[PBEsol ΔSCF on r2SCAN+rVV10 geometries] hydroxylated monoclinic ZrO2(-111), with 4.5 bridging OH per nm², surface Zr atom (bonded to 6 O, and to S of the adsorbate; 1.3 Å below the adsorbate-free surface's top heavy atom) beside intact adsorbed BuSH, coverage 0.75 per nm² (remark: its lab check passed, but had no case like this; at best metastable, as a reacted form is lower; a bond of the surface opens; less sure for a transition metal in a compound): E_B(Zr 3d5/2) − E_B(substrate Zr 3d5/2) = 0.13 eV